DFT results

At the r²SCAN with semicore states level, a Ga atom (bonded to 4 O at 1.79 to 1.92 Å) in amorphous In-Ga-Zn-O (In:Ga:Zn = 4:1:1) (defect-free, quenched sample 6) (remark: such values missed their lab check; a learned potential made the glass; the sign means little, as η is near 1) shows a ⁷¹Ga NMR quadrupolar coupling parameter C_Q of 21.0 MHz. At the transition-state theory on RPBE//r²SCAN+rVV10 level, the reaction O-H* + Zr(OMe)4 → O-Zr(OMe)3* + MeOH (first ligand exchange) on hydroxylated monoclinic ZrO₂(1̄11) surface bearing 4.5 bridging OH per nm² (1.33 nm² cell) (remark: r2SCAN+rVV10 missed its lab check on barriers) shows a base-10 logarithm of the forward reaction rate constant (s⁻¹) from the adsorbed complex at 100 °C of 7.7, a base-10 logarithm of the forward reaction rate constant (s⁻¹) from the adsorbed complex at 200 °C of 8.6, a base-10 logarithm of the forward reaction rate constant (s⁻¹) from the adsorbed complex at 300 °C of 9.1 and a base-10 logarithm of the forward reaction rate constant (s⁻¹) from the adsorbed complex at 400 °C of 9.5. At the r²SCAN ΔSCF on r²SCAN+rVV10 geometries level, an F atom (bonded to In of the surface) of reacted NF3 (split into N (on In and P), 2 × F (on P) and F (on In)) on bare InP(110) (coverage 0.68 per nm²) (remark: not checked against measurements; other products may be lower) shows a ΔBE(F 1s) vs. F bonded to N in NF₃(g) of -7.10 eV, a F 1s BE shift, initial-state part (reference: F bonded to N in gas-phase NF₃) of -4.59 eV and a screening contribution to the F 1s binding energy shift with respect to F bound to N in gaseous NF₃ of -2.51 eV. At the PBEsol level, polar orthorhombic (Pca21) ZrO₂ with Be on 3.12% of the cation sites and compensating vacancies on 1.56% of the O sites (clamped to the polar phase's (001) plane at 0% biaxial strain, in its own lowest orientation, one quasi-random Zr31BeO63 cell) (remark: not checked against measurements) shows a shortest pseudocubic lattice parameter of 5.068 Å, a second-longest pseudocubic lattice parameter of 5.069 Å and a largest pseudocubic lattice parameter of 5.253 Å. At the r²SCAN on HSE06 geometries level, Ca on Hf's site next to W on Hf's site in monoclinic HfO2 (P21/c) (charge +1, spin 1/2, about C1 symmetry) (remark: this charge is never the stable one) shows a total spin population on the Ca atoms of 0.00 electrons, a total spin population on the Hf atoms of -0.04 electrons, a total spin population on the O atoms of 1.04 electrons and a total spin population on the W atoms of 0.00 electrons. According to transition-state theory on r²SCAN+rVV10, a single Pd adatom on Al(111) (remark: this method missed its lab check on barriers; only a scale, as the barrier is under 3 kT) has a jump rate per path along the easiest diffusion direction at 25 °C of 2.6e+11 s⁻¹, a jump rate per path along the easiest diffusion direction at 100 °C of 4.1e+11 s⁻¹, a jump rate per path along the easiest diffusion direction at 250 °C of 6.8e+11 s⁻¹ and a jump rate per path along the easiest diffusion direction at 400 °C of 9.1e+11 s⁻¹. At the r²SCAN+rVV10 level, the reaction Y-O-H* + AlMe3 → Y-O-AlMe2* + CH4 (next cycle's ligand exchange; following O-H* + YCp3 → O-Y(C5H5)2* + CpH and then O-Y(C5H5)2* + H2O → O-Y(C5H5)(OH)* + CpH and then O-Y(C5H5)(OH)* + H2O → O-Y(OH)2* + CpH; the grafted Y is bonded to three O and one OH of the surface) on (101) face of α-cristobalite (SiO₂) bearing 4.9 single silanols (≡Si–OH) per square nanometre (1.63 nm² cell) (remark: a surface group had already gained or lost an atom, unlike in the equation; the starting fragment isn't quite the equation's) shows a vibrational zero-point contribution to the energy barrier from the adsorbed state of -0.09 eV, a ZPE correction to the TS energy (relative to separated reactants) of 0.00 eV, a ZPE correction to E_ads (before reaction) of 0.09 eV and a ΔZPE (separated reactants → separated products) of 0.10 eV. At the HISS level, near-interfacial oxygen vacancy in the SiO₂/GaN(11̄00) system (4.5 Å into the amorphous SiO2 from interface 1, at a site bonded to 2 Si, Fermi level at the VBM of GaN, against O2 molecules) (remark: one site in one model; not checked against measurements) shows a formation energy (q = +1) of 4.96 eV and a formation energy (q = 0) of 5.72 eV. At the harmonic transition-state theory on RPBE//rev-vdW-DF2 level, CH₃CCHCCH₂(ads) → CH₂CCH(ads) + CH₃C(ads) on Al/Cu-terminated θ CuAl₂(101) (remark: the surface itself rearranges; a much lower path may exist) shows a log10 of the forward rate constant in s⁻¹ at 200 °C of -7.3, a log10 of the forward rate constant in s⁻¹ at 300 °C of -3.8, a log10 of the forward rate constant in s⁻¹ at 400 °C of -1.3 and a log10 of the reverse reaction rate per site in s⁻¹ at unit coverages and 300 °C of 2.4. At the rev-vdW-DF2 with spin-orbit coupling level, a bilayer of WSiGeN4 (N-Si-N-W-N-Ge-N from the bottom) in AbBcBbA BaAcAaB stacking (sites lettered from the bottom, anions in capitals) (remark: not checked against measurements) shows a VBM energy at 0.03 of the way from Γ to K, with the vacuum level above the slab set to zero of -5.726 eV, a proportion of the valence-band-edge state localised in layer 1 from the bottom of 2 %, a proportion of the valence-band-edge state localised in layer 2 from the bottom of 98 %, a K-valley conduction band edge E_c relative to the vacuum level on the upper side of -4.665 eV, a wavefunction weight on layer 1 from the bottom at the conduction band edge E_c of 100 % and a wavefunction weight on layer 2 from the bottom at the conduction band edge E_c of 0.00 %. According to r²SCAN, a complex of a zirconium atom occupying a lanthanum lattice site and a lanthanum vacancy in hexagonal La₂O₃ (in its lowest form at each charge) (remark: not checked against measurements) has an Ω_rel for q = -3 with E_F at the valence-band maximum of 3.2 Å3 and a V_rel (q = -3, E_F = CBM) of 2.3 Å3. At the r²SCAN+rVV10 level, one triplet O2 molecule in glassy Ga₂O₃ (at one cell's bottleneck, centred 2 Å from the nearest atom of the undisturbed glass, closest contact O to Ga 2.14 Å, at the transition state) (remark: a learned potential made the glass; bonds of the glass change; the search can miss sites where the gas takes an electron or reacts; the gas only turns or shifts at the saddle; a lower path may be missing) shows a maximum guest harmonic frequency in the frozen-host approximation of 1440 cm^-1, a 2nd highest harmonic frequency of the guest (host atoms fixed) of 370 cm^-1, a guest harm. vib. freq. (3rd highest, glass fixed) of 310 cm^-1, an ω_harm of the guest (4th highest mode, fixed host) of 280 cm^-1 and an ω_harm of the guest (5th highest mode, fixed host) of 220 cm^-1.